Simulation summary

GGA-PBEsol run on Cu2ZnSiS4 (Pmn21), -3.6% biaxial strain in the (001) plane finished: maximum distance from S to its first-shell neighbors = 2.307 Å, lattice strain perpendicular to the (001) planes = 2.521 %
r²SCAN run on tetragonal dizirconium silicide (I4/mcm), +4.5% isotropic strain within the (001) plane finished: DOS near EF (about ±0.2 eV) = 0.387 states/eV per atom
GGA-PBEsol run on Sn2CGe (P63mc), +2% biaxial strain in the (0001) plane finished: lattice parameter a = 3.976 Å, cell length c = 13.12 Å, mass density = 5.955 g/cm^3, nearest-neighbor distance averaged over all atoms = 2.329 Å, shortest C–X distance (X in the first shell) = 2.196 Å, maximum distance from C to its first-shell neighbors = 2.371 Å
PET-OMAD-S (machine-learned potential) run on monoclinic CdHg2S3 (Cm) finished: lowest zone-center optical phonon frequency (negative if imaginary) = 22.82 cm^-1